Relaxed structures from a DFT study of interstitial Au in Zn2SnO4 (P4122)

They can include metastable forms and reference structures, such as a clean host or a free molecule. Learned potentials proposed many of the starting structures, and made any amorphous part.

A periodic cell (AuO160Sn40Zn80, charge +3), relaxed in r2SCAN:
281
Lattice="6.133 12.266 -8.6148 6.133 12.266 8.6148 12.266 -6.133 -8.6148" pbc="T T T"
Zn 17.052 6.148 -15.083
O 18.352 7.722 -15.132
O 16.826 3.214 -13.021
Sn 15.355 4.727 -12.963
O 16.847 6.096 -12.992
O 16.83 9.366 -13.011
O 13.825 6.079 -12.914
O 13.862 9.369 -12.857
Zn 18.384 10.771 -12.885
Zn 16.858 7.703 -11.857
Sn 13.704 3.004 -10.965
O 15.175 4.533 -10.908
Zn 13.668 6.212 -10.891
O 15.21 10.721 -10.868
Zn 13.664 -0.042 -10.821
O 15.217 1.546 -10.783
O 12.326 7.743 -10.766
Sn 13.717 9.232 -10.792
Sn 19.844 9.165 -10.754
O 12.324 10.713 -10.831
O 18.454 10.656 -10.782
O 12.363 4.562 -10.69
O 15.215 7.742 -10.709
O 18.454 7.68 -10.707
Zn 19.798 12.181 -10.654
O 21.309 13.866 -10.635
Zn 10.6 4.573 -9.755
Zn 16.82 4.583 -9.715
Zn 10.7 10.72 -9.708
Zn 16.833 10.693 -9.679
O 13.752 2.854 -8.929
Zn 12.218 1.334 -8.85
O 13.778 6.317 -8.803
O 13.821 0.092 -8.694
Sn 15.358 1.426 -8.736
Zn 12.246 7.638 -8.663
O 7.722 9.045 -8.7
O 13.86 9.089 -8.719
O 7.697 12.328 -8.67
O 13.823 12.326 -8.668
Zn 12.279 -4.736 -8.616
O 10.718 0.069 -8.559
Zn 18.399 7.498 -8.617
Sn 9.212 7.553 -8.627
Sn 15.339 7.582 -8.633
O 10.693 12.32 -8.563
O 16.832 12.331 -8.579
O 19.963 12.322 -8.633
Zn 12.254 13.638 -8.614
Zn 18.393 13.61 -8.567
Sn 15.316 13.694 -8.594
Sn 21.495 13.672 -8.584
O 19.955 15.155 -8.578
O 10.718 2.902 -8.531
Zn 13.05 4.651 -8.46
O 10.74 6.147 -8.536
O 16.801 6.17 -8.539
O 16.828 9.049 -8.53
O 10.694 9.052 -8.538
O 16.834 15.162 -8.538
Zn 7.662 4.576 -7.558
Zn 7.697 10.704 -7.551
Zn 13.832 -1.532 -7.537
Zn 13.817 10.713 -7.54
Zn 19.961 10.668 -7.521
Zn 19.957 16.879 -7.488
O 9.349 1.539 -6.553
O 15.362 1.703 -6.616
O 12.304 4.423 -6.57
O 9.347 7.696 -6.553
O 15.472 7.678 -6.555
O 9.343 -4.53 -6.539
Sn 10.84 -3.058 -6.47
Zn 10.857 -0.048 -6.505
Sn 10.704 3.067 -6.464
Au 13.858 3.056 -6.457
Zn 17.041 6.171 -6.458
O 6.087 7.694 -6.522
O 12.201 7.676 -6.522
O 18.348 7.702 -6.519
Sn 4.721 9.201 -6.467
Sn 10.833 9.201 -6.458
Sn 16.964 9.194 -6.463
Zn 17.002 12.246 -6.462
Zn 10.882 12.255 -6.466
O 9.339 13.84 -6.547
O 12.203 13.817 -6.52
O 15.468 13.842 -6.535
O 18.313 13.815 -6.498
O 21.63 13.83 -6.531
Sn 10.833 15.314 -6.453
Sn 16.96 15.332 -6.464
Zn 16.996 18.417 -6.459
O 9.347 -1.554 -6.386
O 12.207 -1.536 -6.41
O 6.09 4.552 -6.403
O 9.353 4.598 -6.374
Zn 10.848 6.188 -6.428
O 6.087 10.703 -6.415
O 9.337 10.674 -6.381
O 12.207 10.688 -6.408
O 15.464 10.669 -6.39
O 18.334 10.693 -6.415
O 12.205 16.816 -6.401
O 15.463 16.817 -6.392
O 18.312 16.848 -6.426
O 21.629 16.836 -6.4
O 12.297 1.703 -6.345
O 15.359 4.411 -6.304
Zn 7.653 1.559 -5.37
Zn 7.692 7.701 -5.391
Zn 13.826 7.663 -5.391
Zn 7.701 13.807 -5.391
Zn 13.813 13.809 -5.389
Zn 19.958 13.778 -5.439
Zn 19.95 20.002 -5.408
O 10.744 -0.001 -4.399
Zn 13.021 1.477 -4.443
O 4.571 3.199 -4.396
O 10.716 3.234 -4.397
O 16.8 3.191 -4.375
O 4.58 6.056 -4.379
O 10.719 6.067 -4.37
O 16.826 6.071 -4.39
O 10.681 9.326 -4.393
O 16.814 9.325 -4.398
O 10.695 12.195 -4.367
O 16.817 12.175 -4.384
O 10.695 15.459 -4.384
O 16.831 15.499 -4.39
O 19.957 15.505 -4.351
Zn 18.387 17.051 -4.353
O 10.666 18.349 -4.378
Zn 6.132 -1.368 -4.314
Sn 9.213 -1.401 -4.316
Sn 9.185 4.722 -4.278
Zn 6.134 4.752 -4.309
O 7.701 6.085 -4.251
Sn 9.193 10.826 -4.309
Sn 15.317 10.81 -4.319
Zn 6.139 10.891 -4.314
Zn 12.26 10.884 -4.31
Zn 18.399 10.879 -4.321
O 7.698 12.2 -4.253
O 13.828 12.194 -4.258
O 19.976 12.188 -4.288
Sn 9.206 16.933 -4.289
Zn 12.251 17.022 -4.305
Sn 15.31 16.963 -4.333
O 13.814 18.335 -4.261
O 16.823 18.331 -4.348
O 7.712 -0.04 -4.249
O 7.739 3.206 -4.22
Sn 15.359 4.706 -4.185
O 13.824 6.043 -4.23
O 7.706 9.331 -4.225
O 13.838 9.313 -4.227
O 19.98 9.333 -4.23
O 7.722 15.438 -4.212
O 13.841 15.459 -4.233
O 13.787 -0.185 -4.129
Zn 12.223 4.803 -4.084
O 13.754 3.283 -3.997
Zn 4.626 7.683 -3.291
Zn 16.784 13.808 -3.317
Zn 16.835 19.976 -3.255
Zn 4.568 1.555 -3.236
Zn 10.589 1.567 -3.176
Zn 10.693 7.722 -3.207
Zn 16.846 7.703 -3.231
Zn 10.698 13.798 -3.225
Zn 10.687 19.94 -3.204
O 12.365 1.571 -2.26
O 18.448 13.79 -2.261
O 15.159 16.815 -2.261
O 2.93 4.556 -2.245
O 6.185 4.58 -2.208
O 9.061 4.553 -2.224
Sn 7.553 9.201 -2.156
Sn 13.693 9.198 -2.153
Sn 19.834 9.189 -2.163
O 6.176 10.696 -2.214
O 9.052 10.678 -2.237
O 12.317 10.691 -2.216
O 15.189 10.684 -2.243
O 18.459 10.693 -2.218
Zn 7.505 12.251 -2.154
Zn 13.629 12.25 -2.171
Sn 13.677 15.316 -2.172
O 9.078 16.79 -2.214
O 12.319 16.826 -2.214
Zn 13.628 18.396 -2.165
Sn 13.7 21.456 -2.154
Zn 7.493 0.005 -2.147
O 2.927 1.575 -2.071
O 6.182 1.574 -2.1
O 9.025 1.584 -2.051
Sn 7.542 3.077 -2.139
O 12.312 4.605 -2.054
O 15.217 4.588 -2.137
Zn 7.505 6.14 -2.143
Zn 13.655 6.17 -2.1
O 6.183 7.696 -2.094
O 9.047 7.705 -2.065
O 12.315 7.698 -2.095
O 15.193 7.707 -2.067
O 18.455 7.695 -2.103
O 9.063 13.816 -2.063
O 12.321 13.816 -2.097
O 15.197 13.844 -2.087
O 12.32 19.958 -2.097
O 15.201 19.96 -2.075
Sn 13.705 3.129 -1.964
Zn 4.568 4.553 -1.08
Zn 10.7 10.709 -1.086
Zn 16.838 10.685 -1.108
Zn 10.721 16.815 -1.062
Zn 10.653 4.59 -0.996
Zn 16.897 4.593 -1.018
O 1.583 2.944 -0.088
O 7.708 2.931 -0.079
O 7.678 9.055 -0.077
O 13.84 9.061 -0.084
O 7.69 12.316 -0.052
O 13.833 12.312 -0.064
O 7.718 15.174 -0.074
O 13.873 15.196 -0.091
O 13.853 18.443 -0.065
Sn 3.064 1.433 -0.001
O 7.69 6.192 -0.048
O 13.834 6.21 -0.02
Zn 6.136 7.5 -0.008
Zn 12.255 7.523 0.012
Sn 9.182 7.58 0.009
Sn 15.337 7.578 0.009
Zn 12.258 13.628 -0.007
Sn 9.201 13.681 0.005
Sn 15.314 13.678 -0.033
Zn 12.282 19.768 0.001
O 4.554 2.928 0.089
O 4.553 6.185 0.081
O 10.681 6.216 0.077
O 16.848 6.22 0.071
O 4.532 9.067 0.075
O 10.671 9.067 0.083
O 16.821 9.079 0.079
O 10.7 12.311 0.058
O 10.703 15.171 0.084
O 10.723 18.437 0.06
O 10.696 21.318 0.088
Zn 7.679 4.57 1.073
Zn 7.695 10.709 1.066
Zn 13.809 10.697 1.071
O 6.04 7.658 2.108
O 9.32 7.721 2.079
O 12.19 7.71 2.106
Sn 10.821 9.213 2.149
O 9.347 13.832 2.073
O 12.218 13.828 2.087
Sn 10.838 15.323 2.148
O 3.208 4.568 2.248
Zn 4.756 6.077 2.151
Sn 4.754 9.193 2.158
O 6.047 10.723 2.206
O 9.321 10.692 2.236
O 12.206 10.704 2.21
Zn 10.886 12.264 2.154
O 9.35 16.808 2.225
Zn 10.908 18.391 2.158
Zn 7.693 7.686 3.239
Zn 7.703 13.819 3.225
O 10.679 9.35 4.216
O 10.699 12.208 4.249
Sn 9.195 10.838 4.306
Zn 6.145 10.89 4.326
Sn 9.209 16.948 4.292
O 7.693 9.338 4.386
O 7.692 12.206 4.362
O 6.195 10.695 6.409
O 9.056 10.678 6.373
Zn 7.516 12.264 6.467

A periodic cell (AuO64Sn16Zn32, charge +3), relaxed in r2SCAN with forces of up to 0.21 eV/Å left:
113
Lattice="6.133 6.133 -8.6148 6.133 -6.133 -8.6148 -6.133 6.133 -8.6148" pbc="T T T"
Zn 4.79 6.099 -23.668
O 4.566 3.161 -21.622
Sn 3.081 4.672 -21.551
O 4.592 6.033 -21.579
Zn 6.149 4.723 -21.505
O 7.697 3.185 -21.405
O 2.889 4.522 -19.485
O 6.18 4.538 -19.389
O 2.954 1.558 -19.29
O 9.06 1.555 -19.283
Sn 7.568 3.049 -19.335
O 2.991 7.73 -19.343
O 6.176 1.559 -19.224
Zn 4.532 4.694 -18.378
O 1.351 2.672 -17.427
O 1.525 6.349 -17.447
O 1.572 9.093 -17.386
Sn 3.055 1.266 -17.252
O 7.705 2.876 -17.27
Sn 3.086 7.624 -17.261
O 10.71 0.01 -17.164
O 4.631 0.05 -17.186
Zn 6.25 1.213 -17.188
Sn 9.231 1.409 -17.222
O 4.555 6.223 -17.173
O 3.934 3.261 -16.961
Au 2.126 3.885 -16.109
Zn 0.29 5.912 -16.119
Zn 1.582 10.647 -16.131
O 3.265 1.511 -15.156
O 6.113 1.528 -15.185
O 9.395 1.562 -15.159
O 3.171 7.728 -15.182
O 0.005 1.485 -15.135
Sn -1.342 2.994 -15.114
O 0.334 4.317 -15.125
Zn 4.799 6.155 -15.074
O -0.084 7.587 -15.06
Sn -1.412 9.207 -15.065
O 3.207 -1.584 -14.983
O 9.377 -1.586 -14.996
Zn 4.754 -0.046 -15.049
Sn 4.795 3.017 -14.978
O 6.122 4.539 -15.043
O -0.018 10.648 -15.005
O 3.358 4.702 -14.826
Zn 1.592 1.511 -13.952
Zn 7.759 1.508 -14.023
Zn 1.62 7.695 -13.922
O -1.432 3.205 -13.061
O 4.55 -2.948 -13.007
O 4.568 -0.093 -12.978
O 4.601 3.195 -12.969
O 7.717 -2.946 -12.888
Sn 3.068 -1.471 -12.905
Zn 6.137 -1.394 -12.943
O 7.714 -0.09 -12.904
O 7.796 3.186 -12.917
Sn -2.979 4.621 -12.921
Zn 0.08 4.709 -12.874
Zn 6.201 4.79 -12.947
O -1.486 6.026 -12.919
O 4.632 6.075 -12.944
O 1.577 -0.094 -12.838
O 1.663 3.194 -12.814
Sn 3.143 4.716 -12.79
O 1.596 6.051 -12.832
Zn -1.494 1.527 -11.862
Zn 4.551 1.521 -11.888
Zn -1.522 7.695 -11.803
Zn 4.561 7.698 -11.844
Sn 7.542 -3.118 -10.86
O 6.232 1.594 -10.881
Sn 7.649 3.063 -10.862
O -3.132 4.542 -10.877
O 6.244 4.538 -10.872
O 2.921 -1.594 -10.828
O 6.191 -1.597 -10.84
Zn 1.388 -0.034 -10.755
Zn 7.505 -0.014 -10.845
O 0.113 4.548 -10.805
O 2.964 4.529 -10.778
O 0.094 1.537 -10.705
O 2.971 1.546 -10.671
Sn 1.465 3.033 -10.748
Zn 1.401 6.122 -10.741
Zn 4.573 -1.6 -9.729
Zn -1.497 4.534 -9.7
Zn 4.642 4.582 -9.719
Zn 6.06 1.735 -8.932
Zn 6.111 -4.929 -8.69
O 1.589 2.881 -8.691
O -4.557 6.064 -8.714
O 1.611 0.026 -8.643
Zn 0.013 1.366 -8.614
Sn 3.07 1.418 -8.626
O 1.648 6.118 -8.648
O 4.574 -3.221 -8.54
O 4.663 0.067 -8.539
O -1.564 2.944 -8.526
O 4.557 2.934 -8.522
Zn 1.619 -1.598 -7.545
Zn 1.583 4.505 -7.514
O 3.156 1.648 -6.559
O -0.066 1.556 -6.525
Sn -1.442 3.057 -6.459
O 3.365 -1.568 -6.402
O -0.054 4.547 -6.415
Zn 4.359 0.174 -6.219
Zn 1.503 1.547 -5.376
O 1.679 -0.1 -4.317
Zn 1.425 -0.037 -2.225
O 0.083 1.483 -2.18

A periodic cell (AuO64Sn16Zn32, charge +3), relaxed in r2SCAN with forces of up to 0.21 eV/Å left:
113
Lattice="6.133 6.133 -8.6148 6.133 -6.133 -8.6148 -6.133 6.133 -8.6148" pbc="T T T"
Zn 4.887 6.195 -23.72
O 6.032 4.587 -23.63
O 4.533 3.252 -21.625
O 4.536 6.119 -21.614
Sn 3.091 4.732 -21.5
Zn 6.119 4.768 -21.526
O 7.686 3.22 -21.428
O 2.88 4.683 -19.469
Sn 7.546 3.075 -19.374
O 6.152 4.557 -19.424
O 6.203 1.548 -19.316
O 9.036 1.538 -19.347
O 2.921 1.665 -19.341
O 2.925 7.716 -19.225
Sn 1.469 9.276 -19.217
Zn 4.555 4.608 -18.288
O 1.557 0.084 -17.297
Zn 6.117 1.364 -17.303
Sn 3.049 1.455 -17.292
Sn 9.314 1.491 -17.332
O 7.732 2.881 -17.315
O 1.592 2.98 -17.34
O 4.545 0.083 -17.205
O 10.758 0.077 -17.228
Zn 0.037 1.437 -17.235
O 1.56 6.23 -17.226
Zn -0.01 7.546 -17.182
Sn 3.076 7.574 -17.175
O 1.583 9.085 -17.206
O 4.542 2.961 -17.129
O 4.559 6.151 -17.055
O 7.759 0.069 -17.047
Zn 1.543 4.596 -16.156
O 9.475 1.553 -15.266
O 5.884 1.391 -15.245
O 3.11 1.56 -15.2
Zn 4.554 -0.085 -15.13
Zn 8.066 0.191 -15.069
O -0.006 1.624 -15.149
Sn 4.525 3.029 -15.082
Sn -1.395 3.1 -15.067
Zn -1.339 6.157 -15.059
O -0.084 7.744 -15.107
O 3.174 7.735 -15.107
Sn -1.476 9.224 -15.078
O 3.177 -1.584 -14.968
O 9.212 -1.54 -14.981
O -0.027 4.6 -15.007
O 3.241 4.616 -14.97
Zn 4.575 6.236 -14.985
O 6.418 3.934 -14.716
Zn 1.533 1.545 -13.957
Zn 1.511 7.719 -13.968
Au 7.054 2.153 -13.862
O 7.613 0.182 -13.135
O 4.552 -2.902 -12.99
O 4.528 -0.04 -12.986
O 4.492 3.18 -13.006
O -1.507 3.26 -12.986
O -1.49 6.143 -12.954
O 4.565 6.064 -12.969
Sn 3.044 -1.43 -12.89
Zn 6.09 -1.315 -12.923
Sn 3.055 4.684 -12.864
Zn 0.034 4.757 -12.916
O 1.587 6.076 -12.872
O 7.684 -2.802 -12.845
O 1.539 -0.065 -12.846
O 1.576 3.203 -12.833
Sn -2.963 4.791 -12.847
Zn 6.124 4.868 -12.814
O 7.985 3.243 -12.584
Zn 4.566 1.541 -11.796
Zn -1.601 1.609 -11.846
Zn -1.547 7.751 -11.842
O 6.202 -1.465 -10.862
Sn 7.54 -3.001 -10.776
O 2.911 -1.584 -10.827
Sn 1.405 3.011 -10.789
O 2.891 4.548 -10.807
O -3.18 4.647 -10.776
O 0.095 4.569 -10.758
O 6.192 4.589 -10.81
Zn 1.374 6.129 -10.809
O 6.194 -4.518 -10.742
Zn 1.344 -0.016 -10.745
Zn 7.495 0.068 -10.67
O 0.016 1.529 -10.704
O 2.91 1.535 -10.668
O 6.214 1.629 -10.692
Zn 4.584 -1.507 -9.712
Zn -1.535 4.559 -9.656
Zn 4.561 4.568 -9.682
O 1.522 2.775 -8.734
O 4.608 -3.135 -8.556
O 1.558 -0.014 -8.613
Zn -0.016 1.3 -8.588
Sn 3.062 1.375 -8.601
O 4.589 0.064 -8.539
O -1.566 2.914 -8.488
O 4.503 2.937 -8.519
Zn 1.399 4.298 -7.678
Zn 1.703 -1.627 -7.54
Zn -4.598 4.633 -7.502
O -0.096 1.519 -6.452
O 3.177 1.607 -6.532
Sn -1.45 3.06 -6.427
O -0.075 4.568 -6.423
O 3.255 -1.559 -6.315
Zn 1.556 1.595 -5.364
O 1.589 -0.044 -4.249
Zn -1.554 1.594 -3.244
Zn 1.375 0.048 -2.148

A periodic cell (AuO64Sn16Zn32, charge +1), relaxed in r2SCAN with forces of up to 0.31 eV/Å left:
113
Lattice="6.133 6.133 -8.6148 6.133 -6.133 -8.6148 -6.133 6.133 -8.6148" pbc="T T T"
Zn 4.771 6.13 -23.679
O 6.094 4.569 -23.634
O 4.548 3.22 -21.635
O 4.581 6.067 -21.588
O 7.753 3.293 -21.461
Sn 3.073 4.707 -21.513
Zn 6.162 4.785 -21.531
Zn 4.574 7.669 -20.462
O 2.938 4.544 -19.451
O 6.226 4.622 -19.434
O 2.84 1.563 -19.277
Sn 7.607 3.139 -19.338
O 2.939 7.712 -19.312
O 9.062 1.579 -19.23
O 5.93 1.873 -19.214
Zn 4.599 4.561 -18.307
O 1.57 0.067 -17.276
O 1.574 2.934 -17.291
O 7.71 2.946 -17.288
O 1.595 6.208 -17.266
Sn 3.115 7.565 -17.262
O 1.615 9.063 -17.305
O 4.579 0.067 -17.197
O 10.676 0.07 -17.166
Zn 0.006 1.375 -17.222
Sn 3.069 1.445 -17.214
Zn 6.123 1.416 -17.198
Sn 9.218 1.496 -17.17
O 4.596 6.187 -17.184
Zn 0.018 7.512 -17.23
O 7.707 0.102 -17.084
O 4.549 2.934 -17.131
Zn 1.571 4.595 -16.122
O 3.228 1.559 -15.152
O -0.071 7.733 -15.156
O 3.282 7.732 -15.204
Zn 4.772 0.005 -15.088
O -0.061 1.561 -15.13
O 6.091 1.566 -15.122
O 9.351 1.581 -15.121
Sn -1.442 3.059 -15.07
Sn 4.729 3.058 -15.078
Zn -1.361 6.125 -15.067
Zn 4.78 6.13 -15.085
Sn -1.439 9.228 -15.085
O 3.229 -1.57 -15
O 6.094 -1.553 -15.006
O 9.353 -1.557 -14.973
O -0.085 4.539 -15.038
O 3.262 4.518 -15.035
O 6.091 4.573 -15.003
Zn 1.633 7.937 -14.256
Zn 1.571 1.535 -14.039
Zn 7.691 1.544 -13.982
O 1.613 5.941 -13.498
O 4.566 -2.92 -13.01
O 4.608 -0.038 -12.98
O -1.58 3.192 -12.994
O 4.575 3.197 -13.006
Sn 3.097 4.66 -12.979
O -1.653 6.056 -13.014
O 4.546 6.079 -12.962
Sn 3.109 -1.39 -12.923
Zn 6.149 -1.376 -12.913
O 1.601 -0.028 -12.861
Zn -0.023 4.548 -12.947
Zn 6.123 4.765 -12.911
O 7.721 -2.93 -12.815
O 7.712 -0.059 -12.849
O 1.592 3.185 -12.847
O 7.695 3.189 -12.827
Au 0.618 6.953 -12.116
Zn -1.88 7.74 -11.954
Zn 4.618 1.563 -11.842
O 2.985 4.5 -10.889
O -3.195 4.554 -10.862
O 2.973 -1.556 -10.839
O 6.191 -1.531 -10.812
Zn 1.413 0 -10.76
Zn 7.529 0.011 -10.752
Sn 1.466 2.966 -10.8
Sn 7.581 3.075 -10.757
O 0.122 4.499 -10.79
O 6.206 4.574 -10.817
O 6.163 -4.547 -10.695
Sn 7.535 -3.041 -10.736
O 0.058 1.531 -10.719
O 2.966 1.546 -10.68
O 6.21 1.577 -10.691
Zn 1.644 5.779 -10.294
Zn 4.597 -1.531 -9.661
Zn -1.558 4.574 -9.699
Zn 4.638 4.581 -9.66
O 1.587 0.073 -8.66
O 1.611 2.944 -8.72
Zn 0.016 1.373 -8.611
Sn 3.086 1.439 -8.599
O 4.566 -3.185 -8.519
O 4.583 0.072 -8.53
O -1.536 2.935 -8.548
O 4.557 2.945 -8.533
Zn 1.559 -1.53 -7.52
Zn 1.585 4.508 -7.455
Zn -4.555 4.59 -7.544
O -0.039 1.573 -6.521
O 3.206 1.602 -6.536
Sn -1.396 3.086 -6.471
O 3.191 -1.6 -6.381
Zn 1.553 1.559 -5.377
Sn 3.019 -1.464 -4.325
O 1.547 -0.055 -4.246
Zn -1.567 1.575 -3.224
Zn 1.354 0.016 -2.149

A periodic cell (AuO64Sn16Zn32, charge +1), relaxed in r2SCAN with forces of up to 0.14 eV/Å left:
113
Lattice="6.133 6.133 -8.6148 6.133 -6.133 -8.6148 -6.133 6.133 -8.6148" pbc="T T T"
Zn 4.751 6.139 -23.696
O 4.529 3.21 -21.598
O 4.552 6.069 -21.605
O 7.67 3.197 -21.475
Zn 6.115 4.754 -21.539
O 2.912 4.55 -19.49
Sn 7.517 3.044 -19.401
O 6.151 4.548 -19.449
O 6.179 1.531 -19.326
O 2.929 1.565 -19.303
O 9.056 1.586 -19.304
O 2.936 7.686 -19.307
Zn 4.545 4.581 -18.289
O 7.694 0.049 -17.293
O 1.568 0.063 -17.292
O 1.569 2.882 -17.323
O 7.712 2.925 -17.328
O 1.98 5.893 -17.287
O 1.695 9.122 -17.336
O 4.57 0.048 -17.171
O 10.694 0.062 -17.173
Sn 3.081 1.425 -17.235
Zn 6.132 1.367 -17.23
Sn 9.183 1.424 -17.23
O 4.641 6.2 -17.171
Sn 3.138 7.552 -17.244
O 4.554 2.925 -17.135
Zn 1.672 4.298 -15.961
O 3.207 1.587 -15.161
O 9.333 1.563 -15.161
O 3.192 7.706 -15.181
Zn 4.743 -0.008 -15.071
O 6.085 1.532 -15.135
O -0.057 1.561 -15.125
Sn -1.449 3.046 -15.058
Sn 4.746 3.045 -15.063
Zn 4.801 6.113 -15.083
O -0.092 7.782 -15.131
O 3.195 -1.571 -15.006
O 9.295 -1.563 -14.985
O 6.114 4.548 -15.016
Zn -1.395 6.171 -14.977
Sn -1.521 9.225 -15.019
O -0.094 10.689 -15.049
O -0.03 4.502 -14.921
O 3.284 4.537 -14.946
Zn 1.561 1.546 -13.995
Zn 7.698 1.564 -14.017
Zn 1.558 7.684 -14
O 4.509 -2.943 -13.013
Sn 3.033 -1.441 -12.952
Zn 6.112 -1.404 -12.968
O 4.543 -0.069 -12.971
O -1.585 3.194 -12.99
O 4.596 3.196 -12.989
O -1.543 6.082 -12.957
O 4.589 6.065 -12.972
O 7.715 -2.937 -12.86
Sn 9.18 -1.426 -12.921
O 1.542 -0.067 -12.878
O 7.676 -0.054 -12.891
O 7.736 3.212 -12.865
Sn -3.046 4.709 -12.931
Zn 0.018 4.729 -12.881
Sn 3.099 4.69 -12.898
Zn 6.15 4.754 -12.924
O 1.589 6.063 -12.878
O 1.621 3.189 -12.836
Zn -1.532 1.548 -11.865
Zn 4.571 7.678 -11.855
Zn 4.576 1.55 -11.846
Zn -1.567 7.697 -11.828
O 2.846 -1.596 -10.904
O 6.16 -1.631 -10.928
Zn 7.528 0.036 -10.87
O -3.165 4.57 -10.867
Sn 7.579 -3.086 -10.792
Zn 1.331 -0.021 -10.766
Sn 1.45 3.056 -10.779
Sn 7.65 3.092 -10.827
O 0.076 4.555 -10.823
O 2.935 4.561 -10.844
O 6.225 4.557 -10.8
Zn 1.386 6.124 -10.777
O 6.187 -4.571 -10.723
O 0.067 1.571 -10.734
O 2.941 1.573 -10.668
O 6.226 1.645 -10.716
Zn 4.456 -1.838 -9.888
Zn -1.532 4.574 -9.687
Zn 4.571 4.643 -9.729
O 1.488 0.069 -8.678
O 1.558 2.933 -8.704
Zn 6.131 -4.764 -8.616
Au 6.128 -0.298 -8.616
O 4.147 -0.245 -8.559
Zn -0.001 1.42 -8.617
Sn 2.995 1.42 -8.606
Zn 6.133 2.099 -8.613
O 4.562 -3.253 -8.526
O -1.558 2.933 -8.531
O 4.436 2.989 -8.511
Zn 1.589 -1.549 -7.561
Zn -4.574 4.645 -7.505
Zn 1.528 4.575 -7.549
O -0.068 1.572 -6.501
O 3.196 1.552 -6.543
Sn -1.452 3.058 -6.456
O 3.22 -1.585 -6.36
O -0.078 4.557 -6.412
Zn 1.532 1.55 -5.37
O 1.58 -0.063 -4.245
Zn 1.377 0.008 -2.155

A periodic cell (AuO64Sn16Zn32, charge +2, atomic moments summing to 0.9 μB), relaxed in r2SCAN with forces of up to 0.25 eV/Å left:
113
Lattice="6.133 6.133 -8.6148 6.133 -6.133 -8.6148 -6.133 6.133 -8.6148" pbc="T T T"
Zn 4.811 6.098 -23.68
O 4.599 3.181 -21.591
O 4.603 6.056 -21.575
O 7.764 3.18 -21.451
Sn 3.11 4.677 -21.511
Zn 6.164 4.748 -21.524
Zn 4.575 7.669 -20.464
O 2.93 4.563 -19.455
Sn 7.608 3.056 -19.391
O 6.228 4.553 -19.432
O 9.067 1.537 -19.268
O 2.884 1.607 -19.34
O 6.241 1.577 -19.346
O 2.942 7.718 -19.29
Zn 4.585 4.625 -18.349
O 1.592 0.055 -17.268
Sn 3.022 1.487 -17.283
Zn 6.106 1.686 -17.303
O 1.552 2.939 -17.318
O 7.716 2.912 -17.3
O 1.575 6.182 -17.276
O 1.607 9.067 -17.309
O 10.691 0.035 -17.164
Sn 9.221 1.434 -17.209
O 4.528 2.966 -17.152
O 4.567 6.191 -17.167
Zn 0.017 7.495 -17.212
Sn 3.062 7.554 -17.22
Zn 1.536 4.573 -16.15
O 3.154 1.626 -15.199
O 9.323 1.56 -15.155
O -0.064 1.541 -15.13
O 6.003 1.578 -15.121
Sn -1.438 3.043 -15.061
Sn 4.669 3.148 -15.093
Zn -1.363 6.109 -15.054
Zn 4.75 6.117 -15.068
O -0.016 7.648 -15.116
O 3.204 7.706 -15.143
O 9.479 -1.576 -14.954
O 3.34 -1.522 -14.954
O -0.058 4.535 -15.004
O 3.187 4.585 -14.982
O 6.087 4.568 -15.029
Sn -1.352 9.159 -15.035
O 0.022 10.668 -14.996
Zn 4.466 0.324 -14.608
Zn 1.498 1.541 -13.963
Zn 7.695 1.545 -13.989
Zn 1.576 7.654 -13.972
O 4.6 -2.952 -12.967
O -1.596 3.19 -12.997
O 4.538 3.18 -13.022
O -1.574 6.037 -12.957
O 4.559 6.053 -12.972
Sn 3.1 -1.497 -12.851
Zn 6.184 -1.403 -12.878
O 1.633 -0.088 -12.863
O 7.724 -0.08 -12.878
O 7.677 3.186 -12.854
Zn 0.001 4.727 -12.93
Sn 3.061 4.684 -12.901
Zn 6.13 4.753 -12.916
O 7.735 -2.929 -12.833
O 4.602 -0.103 -12.777
O 1.593 3.175 -12.839
O 1.564 6.05 -12.845
Zn 4.591 1.617 -11.755
Zn -1.56 7.649 -11.822
Zn 4.584 7.633 -11.808
O -3.268 4.535 -10.903
Sn 7.549 -3.065 -10.776
O 2.954 -1.614 -10.807
O 6.198 -1.566 -10.804
Zn 1.393 -0.014 -10.756
Zn 7.537 -0.014 -10.761
Sn 1.469 3.018 -10.781
Sn 7.55 3.047 -10.776
O 0.096 4.518 -10.84
O 2.938 4.527 -10.831
O 6.186 4.554 -10.825
Zn 1.378 6.115 -10.776
O 6.187 -4.582 -10.693
O 0.065 1.549 -10.71
O 2.948 1.54 -10.668
O 6.209 1.541 -10.684
Zn -1.619 4.324 -9.979
Zn 4.606 -1.578 -9.652
Zn 4.6 4.547 -9.678
O -1.608 6.325 -9.189
O 1.584 0.044 -8.669
O 1.606 2.875 -8.711
O 1.595 6.116 -8.652
Zn 6.131 -4.772 -8.614
Zn 0.014 1.341 -8.608
Sn 3.101 1.397 -8.594
O 4.564 -3.229 -8.513
O 4.595 0.035 -8.536
O -1.561 2.913 -8.501
O 4.571 2.915 -8.498
Au -0.517 5.36 -7.861
Zn 1.938 4.412 -7.595
Zn 1.573 -1.546 -7.534
Zn -4.524 4.565 -7.533
O -0.042 1.493 -6.507
O 3.232 1.581 -6.528
O 3.21 -1.592 -6.397
Sn -1.407 2.965 -6.385
O 0.233 4.292 -6.331
Zn 1.585 1.554 -5.375
Sn 3.034 -1.452 -4.35
O 1.555 -0.068 -4.262
Zn 1.369 -0.005 -2.168
